| Crystal | Functional | Remark | Reaction energy relative to isolated adsorbed species, without coadsorbate interactions [eV] |
|---|---|---|---|
| elementary step BH₃* + I* → BH₂* + HI* on Mo(110) | rev-vdW-DF2 | not checked against measurements | 2.25 |
| splitting of RuH(PF₃)* into co-products RuH* and PF₃* on the (0001) face of ruthenium | optB88-vdW//rev-vdW-DF2 | this method puts whole depositions too far uphill; a bond is so stretched that an adsorbate may be little more than its pieces; a ligand is bound by another atom than usual | 0.02 |